Computed values

- rock-salt rubidium fluoride: r2SCAN calculated band gap 6.37 eV [experiment: band gap 10.3 eV (NaCl structure)]
- BeLiB3N4 in Pm: r²SCANh formation energy -1.24 eV/atom
- Ni2BiLaO6 in R3: r²SCAN+U formation energy -1.82 eV/atom
- monoclinic hafnium molybdate in C2/c: r²SCANh calculated least direct gap 4.28 eV, calculated band gap with spin-orbit coupling 4.20 eV, density 5.86 g/cm³, energy above competing phases -9 meV/atom